Computed values

amorphous Al2O3 surface with OH at an areal density of 7.2 nm⁻², surface Al atom (bonded to 5 O, and to N of the adsorbate; 1.8 Å below the adsorbate-free surface's top heavy atom) beside intact adsorbed NMe3, areal coverage of 0.90 per square nanometer | PBEsol ΔSCF on r2SCAN+rVV10 geometries (remark: one small patch, and a learned potential made the glass; the surface is metastable, as it has a lower form; its calibration, in a metal, may not carry over) | Al 2p3/2 XPS peak position on a binding-energy scale zeroed at the adsorbate-free surface's vacuum level and calibrated with one measured line: 79.48 eV